DFT results

Calculations on C on O's site next to interstitial K in alpha-quartz SiO2 in P3221 (charge -1, C1 symmetry, local vibrational mode: the only one, in a phonon gap) with r²SCAN (remark: its lab check passed, but had no case like this) yield a harmonic wavenumber of 1030 cm^-1.
With GGA-PBEsol, we obtain for the band of the symmetric Si-H stretch of SiH3 bonded to Ge (one mode per cell) at the reacting site after the step SiH4(g) → SiH3* + H* (at the two atoms of one dimer (bare Ge and bare Ge)) on Si (001) (2×1 phase, H-capped elsewhere) (cell area 2.4 nm²) (remark: the product may have lower forms) a harmonic wavenumber of 2130 cm^-1.
With PBEsol at r2SCAN's lattice, we obtain for C on N's site next to a vacancy of N in β-Si3N4 in P63/m (charge +2, C1 but nearly Cs symmetry, local vibrational mode: the only one, mainly a stretch of Si-C) (remark: the structure may be metastable in r2SCAN) a harmonic wavenumber of 1180 cm^-1.
Calculations on C on O's site next to In on Hf's site in monoclinic HfO2 in P21/c (charge +3, at a 3-fold site of O, C1 symmetry, local vibrational mode: the highest of 3) with PBEsol at r2SCAN's lattice (remark: its lab check passed, but had no case like this; the structure may be metastable in r2SCAN) yield a harmonic wavenumber of 1017 cm^-1.
Calculations on Y on Al's site next to interstitial H in α-Al2O3 in R-3c (charge +1, C1 symmetry, local vibrational mode: the 3rd highest of 3, a bend or wag of H across its bond to O) with HSE06 at r2SCAN's lattice (remark: its lab check passed, but had no case like this; may lie within the host's longitudinal optical band) yield a harmonic wavenumber of 931 cm^-1.
Calculations on a defect pair of Ti replacing Al and an interstitial H atom in wurtzite AlN in P63mc (charge 0, Cs symmetry, local vibrational mode: the 2nd highest of 3) with PBEsol at r2SCAN's lattice yield a harmonic wavenumber of 1409 cm^-1.
With GGA-PBEsol, we obtain for the band of the antisymmetric deformation of CH3 bonded to N (mixed with the antisymmetric deformation of CH3 bonded to C; scissor of CH2 bonded to C and N; the higher in wavenumber of 2 such; 4 modes per cell) at the reacting site after the step Ge-H* + Hf(NEtMe)4 → Ge-Hf(NEtMe)3* + HNEtMe on Ge(100)-(2×1), with one H on each dimer atom (1.3 nm² cell) (remark: the product may have lower forms) an intensity-weighted band center in the harmonic approximation of 1436 cm^-1.